Computed values

gas-phase reaction ScCl₃ + PH₃ → Sc(PH₂)Cl₂ + HCl by ωB97X-D3(BJ) => Sc-Cl distance (reacting bond in the first reactant) 2.27 Å, Sc-Cl Mayer bond order (reacting bond in the first reactant) 1.09, Hirshfeld charge on the Sc in the first reactant 0.70 e, H-P distance (reacting bond in the second reactant) 1.42 Å, H-P Mayer bond order (reacting bond in the second reactant) 0.98